1. melt-quenched amorphous InGaZnO₄ (quench rate 3 K/ps), O atom (neighbours Ga at 1.89 Å (which has 5 O), Zn at 2.11 Å (5 O), In at 2.13 Å (6 O), In at 2.25 Å (6 O)), defect-free, quenched sample 8: LAK ΔSCF on r2SCAN geometries (remark: not checked against measurements; a learned potential made the glass) O 1s XPS binding energy shift vs. the mean over O atoms in the defect-free film 0.21 eV